Simulation summary

formula & symmetry & case & theory & volume per atom [Å3/atom] \\
\hline
AlZn$_{5}$Sc$_{6}$ & No. 65 & - & DFT (r2SCAN) & 19 \\
ordered Hf$_{0.5}$Ti$_{1.5}$Ge & No. 164 & - & DFT (PBEsol) & 16 \\
ZrCuLa$_{3}$S$_{7}$ & No. 173 & (10$\bar{1}$0)-plane biaxial strain: +2.4% & DFT (PBEsol) & 23 \\
WTa$_{2}$HfC$_{3}$ & No. 160 & - & DFT (r2SCAN) & 12 \\